| crystal | case | functional | remark | E_TS relative to the gas-phase reactant [eV] |
|---|---|---|---|---|
| dissociation of adsorbed WF6 into adsorbed WF5 and F on W-covered, Si-terminated tetragonal WSi2(112) (18.5 W nm⁻²) | periodic surface cell of 1.24 square nanometres | optB88-vdW//rev-vdW-DF2 | the same calculation in rev-vdW-DF2 missed its lab check on clean surfaces' barriers; the layer is metastable; only an estimate, as no saddle converged | -4.65 |
| ethyl-to-ethylene step CpRu(CO)2Et* → CpRu(CO)2(C2H4)* + H* on Ru(10-15) with a precoverage of 4.1 C2H5 per square nanometre | periodic surface cell of 1.69 square nanometres | r2SCAN+rVV10//rev-vdW-DF2 | the same calculation in rev-vdW-DF2 missed its lab check on clean surfaces' barriers; any barrier to entering the layer is left out | -1.37 |